compound, system, method, remark, "ETS(covered) − ETS(clean), both relative to the gas phase [eV]"
surface reaction CH₃CH₂I_ads → CH₃CHI_ads + H_ads on Mo(110) with 1.7 × 10¹⁴ cm⁻² of preadsorbed C₆H₆, 1.75 nm² surface supercell, rev-vdW-DF2, "this method missed its lab check on clean surfaces' barriers; the clean surface's value is doubtful; only an estimate, as no saddle converged; a reactant or product has no intact minimum; the clean surface's cell may differ in width; further bonds break past the saddle", -0.04
the reaction AlH3(N(CH3)3)* → AlH3* + N(CH3)3* on Ir(111) precovered with 3.1 acac per nm², "1.61 nm² cell, acac: acetylacetonate", rev-vdW-DF2, "this method missed its lab check on clean surfaces' barriers; the layer has a lower arrangement that the search missed; the barrier may be far too high, as the path may not begin at the reactant's lowest pose; the layer rearranges into a higher form than its reference, and a lower one may exist; the search may have missed a lower arrangement of the layer; only an estimate, as no saddle converged; the clean surface's cell may differ in width; the clean surface's value is doubtful", 0.75